Computed values

r²SCAN+D3 run on β-CuI (space group P6₃mc) finished: energy of formation = -0.1 eV/atom; vs experiment: CuI (F-43m): formation enthalpy = -67.8 kJ/mol (298.15 K)
r2SCAN run on alpha-NiS, treated as non-magnetic finished: energy of formation = -0.3 eV/atom; vs experiment: NiS (NiAs type, P63/mmc): formation enthalpy = -92.8 kJ/mol (298 K)
r2SCAN run on Gd2 O5 Re1 (space group P4/n) finished: energy of formation = -3.0 eV/atom
r2SCAN run on Bi2 Si1 Ti5 (space group I4/mcm) finished: theoretical band gap = 0.0 eV